Computed values

Calculations on MgGaAlSe4 (space group I-4) (at 600 K) with r2SCAN+rVV10 yield an upper cut-off frequency enclosing 50% of the integrated spectral thermal conductivity κ(ω) of 40 cm^-1 and an upper cut-off frequency enclosing 90% of the integrated spectral thermal conductivity κ(ω) of 94 cm^-1.
With r2SCAN+U, we obtain for FeB2O4 (space group No. 2) (at T = 600 K) an upper cut-off frequency enclosing 50% of the integrated spectral thermal conductivity κ(ω) of 127 cm^-1 and an upper cut-off frequency enclosing 90% of the integrated spectral thermal conductivity κ(ω) of 669 cm^-1.
Calculations on In3GaO6 (space group Cmc21) with r2SCAN yield a maximum Pockels coefficient r_max of 2.47 pm/V, a (n³r)_max of 23.0 pm/V and a maximum electro-optic figure of merit n³r/ε (ε along the field) of 1.66 pm/V.
With r2SCAN, we obtain for GeRuSe (space group No. 31) (remark: signs depend on the cell's orientation) a d15 coefficient of 1.5 pC/N, a d24 coefficient of 5.1 pC/N, a d31 coefficient of 0.5 pC/N, a d32 coefficient of 1.2 pC/N and a d33 coefficient of 2.0 pC/N.
With r2SCAN + SOC, we obtain for KAuSe2 (space group P4/mbm) (remark: The undoped crystal's own electrons and holes change the coefficient by 10 μV/K or more up to 10¹⁹ per cm³ at 900 K, and the second set's often at heavier doping and lower temperature too. Those values, of which some even have their sign reversed, hang on the gap, and on giving electrons and holes the same relaxation time. r2SCAN usually makes a gap too narrow. HSE06 gives these bands a gap of 1.60 eV) an intrinsic carrier concentration ni at T = 600 K of 2.7e+16 per cm³ and an intrinsic carrier concentration ni at T = 900 K of 1.2e+18 per cm³.
Calculations on PtCu3 (space group Pm-3m) with PBEsol + SOC yield a Tc (μ* = 0.10) of 0.00 K and a Tc (μ* = 0.16) of 0.00 K.
Calculations on Zn2ScSbO6 (space group No. 146) with r2SCAN yield a calculated energy gap of the non-polar reference of 3.44 eV.
With r2SCAN + SOC, we obtain for p-type transport in Y2ScIn3Te6 (space group No. 12) (remark: The undoped crystal's own electrons and holes change the coefficient by 10 μV/K or more up to 10¹⁹ per cm³ at 300 K, up to 10¹⁹ at 600 K and up to 10²⁰ at 900 K, and the second set's often at heavier doping and lower temperature too. Those values, of which some even have their sign reversed, hang on the overlap, and on giving electrons and holes the same relaxation time. r2SCAN can close a real gap. HSE06 gives these bands no gap) a highest power factor normalised by the relaxation time at 300 K of 0.80 ×10¹⁰ W/(m K² s), a highest power factor normalised by the relaxation time at 600 K of 2.8 ×10¹⁰ W/(m K² s) and a highest power factor normalised by the relaxation time at 900 K of 5.7 ×10¹⁰ W/(m K² s).
With r2SCAN + SOC, we obtain for p-type transport in copper(I) sulfate (Cu2SO4) (space group No. 70) a Seebeck coefficient S at T = 600 K and doping concentration 1e+18 cm⁻³ of 805 uV/K, a Seebeck coefficient S at T = 600 K and doping concentration 1e+19 cm⁻³ of 607 uV/K, a Seebeck coefficient S at T = 600 K and doping concentration 1e+20 cm⁻³ of 408 uV/K and a Seebeck coefficient S at T = 600 K and doping concentration 1e+21 cm⁻³ of 211 uV/K.
With HSE06 + SOC, we obtain for free carriers (electrons) in yttrium disulfide (YS2) (space group No. 12) a Seebeck coefficient S at T = 300 K and doping concentration 1e+18 cm⁻³ of -418 uV/K, a Seebeck coefficient S at T = 300 K and doping concentration 1e+19 cm⁻³ of -226 uV/K, a Seebeck coefficient S at T = 300 K and doping concentration 1e+20 cm⁻³ of -79 uV/K and a Seebeck coefficient S at T = 300 K and doping concentration 1e+21 cm⁻³ of -49 uV/K.
With r2SCAN+rVV10, we obtain for KCuCl2 (space group No. 166) (remark: has imaginary modes) a frequency of the most unstable phonon mode of -15 cm^-1, a frequency of the highest phonon mode of 425 cm^-1 and a maximum ωLO(Γ) of 425 cm^-1.
Calculations on MgGa4O7 (space group C2/c) with r2SCAN yield an electronic dielectric constant of 3.22, an ionic contribution to the dielectric constant of 10.3, an optical refractive index of 1.79, a double refraction of 0.048, a reflectance in the transparent region below the gap of 0.081 and an electronic polarizability αe of 14.9 Å³ per formula unit.
Calculations on BaCaMgSbAs (space group No. 36) (at T = 300 K) with r2SCAN+rVV10 yield a lattice thermal conductivity κL in the a direction of 2.4 W m⁻¹ K⁻¹, a b-axis lattice thermal conductivity of 1.6 W m⁻¹ K⁻¹ and a phonon thermal conductivity parallel to c of 2.3 W m⁻¹ K⁻¹.
With r2SCAN+rVV10, we obtain for Ca5Sb2Te2 (space group No. 64) (at T = 600 K) a cubic-to-harmonic force ratio in percent at classical thermal displacements of 26, a percent 4-phonon contribution to τ⁻¹ of heat-carrying phonons of 17 and a coherences' conductivity κC as a percentage of total lattice thermal conductivity of 35.
With r2SCAN+U, we obtain for Ca2NbMoO6 (space group No. 14) (at T = 300 K) a lattice contribution to the thermal conductivity along a within one grain of size 100 nm of 4.3 W m⁻¹ K⁻¹, a b-axis κph within one 100 nm crystallite of 4.1 W m⁻¹ K⁻¹ and a lattice thermal conductivity κL of an individual 100 nm crystallite along the c axis of 4.3 W m⁻¹ K⁻¹.
Calculations on electrons in CaCd2As2 (space group P-3m1) with r2SCAN + SOC (remark: The undoped crystal's own electrons and holes change the coefficient by 10 μV/K or more up to 10¹⁸ per cm³ at 900 K, and the second set's often at heavier doping and lower temperature too. Those values hang on the gap, and on giving electrons and holes the same relaxation time. r2SCAN usually makes a gap too narrow. HSE06 gives these bands a gap of 0.87 eV) yield a Seebeck coefficient S at T = 900 K and doping concentration 1e+18 cm⁻³ of -400 uV/K, a Seebeck coefficient S at T = 900 K and doping concentration 1e+19 cm⁻³ of -251 uV/K and a Seebeck coefficient S at T = 900 K and doping concentration 1e+20 cm⁻³ of -131 uV/K.
With r2SCAN, we obtain for KYO2 (space group No. 166) (at T = 600 K) a phonon frequency below which 50% of the heat is carried for a grain size of 100 nm of 114 cm^-1 and a phonon frequency below which 90% of the heat is carried for a grain size of 100 nm of 256 cm^-1.
With r2SCAN, we obtain for ordered LiBa0.5Ca0.5P (space group No. 164) (at T = 300 K) a phonon thermal conductivity (κph) of 1.6 W m⁻¹ K⁻¹, a κL (isotopically pure) of 1.6 W m⁻¹ K⁻¹, a κph with boundary scattering for 100 nm grains of 1.2 W m⁻¹ K⁻¹, a thermal diffusivity due to phonons of 0.93 mm²/s, an isochoric heat capacity Cv of 1.68 MJ/(m³ K) and a heat-capacity-weighted anharmonic phonon linewidth as a percentage of frequency of 5.1.
Calculations on holes in zabuyelite (Li2CO3) (space group C2/c) with HSE06 + SOC (remark: The holes are so heavy that they may hop rather than move in bands, which the calculation assumes) yield a highest power factor normalised by the relaxation time at 300 K of 21 ×10¹⁰ W/(m K² s), a highest power factor normalised by the relaxation time at 600 K of 23 ×10¹⁰ W/(m K² s) and a highest power factor normalised by the relaxation time at 900 K of 21 ×10¹⁰ W/(m K² s).
With r2SCAN, we obtain for BaCu2F8 (space group No. 5) (remark: signs depend on the cell's orientation) an e14 component of the piezoelectric stress tensor of -0.02 C/m², an e16 component of the piezoelectric stress tensor of -0.01 C/m², an e21 component of the piezoelectric stress tensor of 0.21 C/m², an e22 component of the piezoelectric stress tensor of 0.39 C/m², an e23 component of the piezoelectric stress tensor of 0.04 C/m² and an e25 component of the piezoelectric stress tensor of -0.03 C/m².
With r2SCAN, we obtain for TlLuS2 (space group No. 166) a cell volume per atom of 25.1 A^3/atom.
With r2SCAN, we obtain for Ba2(BO3)Br (space group No. 164) a root mean square atomic displacement (Ba, ∥ c, 298 K) of 0.102 Å, a 298 K rms displacement ⟨u_⊥c²⟩^(1/2) of barium atoms of 0.097 Å, a root mean square atomic displacement (B, ∥ c, 298 K) of 0.104 Å, a 298 K rms displacement ⟨u_⊥c²⟩^(1/2) of boron atoms of 0.086 Å, a root mean square atomic displacement (O, ∥ c, 298 K) of 0.131 Å and a 298 K rms displacement ⟨u_⊥c²⟩^(1/2) of oxygen atoms of 0.098 Å.
With r2SCAN+U, we obtain for ordered K2.5Na0.5CeS3O12 (space group No. 12) an rms displacement of O along the a axis at 298 K of 0.119 Å, an rms vibrational amplitude of O in the b direction at 298 K of 0.122 Å and a root mean square atomic displacement (O, ∥ c, 298 K) of 0.128 Å.
Calculations on Sr10MgRu4O20 (space group No. 87) (at T = 300 K) with r2SCAN yield a cubic-to-harmonic force ratio in percent at classical thermal displacements of 16 and a percent 4-phonon contribution to τ⁻¹ of heat-carrying phonons of 7.
With r2SCAN, we obtain for MgZnF4 (space group Pnc2) a highest polar LO phonon frequency of 580 cm^-1.
Calculations on InSbS4 (space group No. 10) (at T = 600 K) with r2SCAN+rVV10 yield a cubic-to-harmonic force ratio in percent at classical thermal displacements of 23, a percent 4-phonon contribution to τ⁻¹ of heat-carrying phonons of 9 and a coherences' conductivity κC as a percentage of total lattice thermal conductivity of 5.
With r2SCAN, we obtain for double perovskite Ba2ScNbO6 (space group Fm-3m) (at 600 K) a phonon thermal conductivity (κph) of 3.6 W m⁻¹ K⁻¹, a κL (isotopically pure) of 3.6 W m⁻¹ K⁻¹, a κph with boundary scattering for 100 nm grains of 3.0 W m⁻¹ K⁻¹, a thermal diffusivity due to phonons of 1.3 mm²/s, an isochoric heat capacity Cv of 2.80 MJ/(m³ K) and a heat-capacity-weighted anharmonic phonon linewidth as a percentage of frequency of 5.1.
With r2SCAN+rVV10, we obtain for Ge5F12 (space group No. 14) a phonon contribution to the Helmholtz free energy (T = 50 K) of 47 meV atom⁻¹, a phonon contribution to the Helmholtz free energy (T = 100 K) of 44 meV atom⁻¹, a phonon contribution to the Helmholtz free energy (T = 200 K) of 28 meV atom⁻¹, a phonon contribution to the Helmholtz free energy (T = 298 K) of 3 meV atom⁻¹, a phonon contribution to the Helmholtz free energy (T = 600 K) of -112 meV atom⁻¹ and a phonon contribution to the Helmholtz free energy (T = 1000 K) of -323 meV atom⁻¹.
Calculations on NaBa3SbO6 (space group No. 167) (at T = 600 K) with r2SCAN yield an upper cut-off frequency enclosing 50% of the integrated spectral thermal conductivity κ(ω) of 46 cm^-1 and an upper cut-off frequency enclosing 90% of the integrated spectral thermal conductivity κ(ω) of 150 cm^-1.
With r2SCAN + SOC, we obtain for p-type transport in ordered ZnSn0.5Ge0.5P2 (space group No. 82) a highest power factor normalised by the relaxation time at 300 K of 16 ×10¹⁰ W/(m K² s), a highest power factor normalised by the relaxation time at 600 K of 44 ×10¹⁰ W/(m K² s) and a highest power factor normalised by the relaxation time at 900 K of 77 ×10¹⁰ W/(m K² s).
Calculations on Ca2InAlO5 (space group Cmc21) with r2SCAN (remark: signs depend on the cell's orientation) yield a r33 (electronic contribution) of 0.11 pm/V, a r13 (electronic contribution) of 0.21 pm/V, a r23 (electronic contribution) of -0.26 pm/V, a r42 (electronic contribution) of -0.27 pm/V and a r51 (electronic contribution) of 0.23 pm/V.
With r2SCAN+U, we obtain for Ba3CrNb2O9 (space group No. 164) a ⟨ωph⟩ of 309 cm^-1, a first-moment Debye temperature of 593 K, a largest gap in the phonon spectrum of 49 cm^-1, a zero-point energy of 57.4 meV atom⁻¹ and a specific heat capacity at constant volume cV (T = 298 K) of 0.384 J g⁻¹ K⁻¹.